r²SCAN+rVV10 gives one CH4 molecule in As2Se3 in non-crystalline form (at one cell's bottleneck, in a ring of 6 As and 5 Se atoms, centred 2.08 Å from the nearest atom of the undisturbed glass, closest contact H to As 2.60 Å) (remark: a learned potential made the glass; one of the path's saddles is unconfirmed, so the barrier may be too low; a lower path may be missing) a hopping distance for the barrier crossing of 4.8 Å, a max. net displacement of a matrix atom in the diffusion jump of 1.5 Å, a single-jump Ea from the less stable side (coarser settings) of 0.42 eV and an ETS − E(deeper site) for that single hop at coarser settings of 0.84 eV.
r²SCAN+rVV10 gives one N2 molecule in amorphous GeS2 (at one cell's bottleneck, centred 2.39 Å from the nearest atom of the undisturbed glass, closest contact N to S 2.88 Å) (remark: a learned potential made the glass; the top is approximate, as no saddle converged) a hopping distance for the barrier crossing of 4.9 Å, a max. net displacement of a matrix atom in the diffusion jump of 0.7 Å, a single-jump Ea from the less stable side (coarser settings) of 0.06 eV and an ETS − E(deeper site) for that single hop at coarser settings of 0.60 eV.
r²SCAN+rVV10 predicts that one Ar atom in Hf2Si2O5N2 in non-crystalline form (at one cell's bottleneck, in a ring of 4 Hf, 1 Si and 5 O atoms, centred 1.85 Å from the nearest atom of the undisturbed glass, closest contact Ar to Hf 2.42 Å) (remark: a learned potential made the glass; bonds of the glass change) has a hopping distance for the barrier crossing of 1.6 Å, a max. net displacement of a matrix atom in the diffusion jump of 2.8 Å, a single-jump Ea from the less stable side (coarser settings) of 0.52 eV and an ETS − E(deeper site) for that single hop at coarser settings of 1.75 eV.
r²SCAN+rVV10 predicts that one He atom in silicon-rich amorphous SiN:H containing 13 at.% hydrogen (modeled as Si52N56H16) (at one cell's bottleneck, in a ring of 9 Si and 5 N atoms, centred 1.33 Å from the nearest atom of the undisturbed glass, closest contact He to H 1.87 Å) (remark: the glass is a bond-switching model) has a hopping distance for the barrier crossing of 4.5 Å, a max. net displacement of a matrix atom in the diffusion jump of 0.4 Å, a single-jump Ea from the less stable side (coarser settings) of 0.66 eV and an ETS − E(deeper site) for that single hop at coarser settings of 0.84 eV.
r²SCAN+rVV10 gives one H2O molecule in amorphous La2Si2O7 (at one cell's bottleneck, in a ring of 2 La, 4 Si and 6 O atoms, centred 1.7 Å from the nearest atom of the undisturbed glass, closest contact H to O 1.52 Å) (remark: a learned potential made the glass; for the intact gas, which may also react with the glass; a lower path may be missing) a hopping distance for the barrier crossing of 3.9 Å, a max. net displacement of a matrix atom in the diffusion jump of 1.1 Å, a single-jump Ea from the less stable side (coarser settings) of 0.86 eV and an ETS − E(deeper site) for that single hop at coarser settings of 1.84 eV.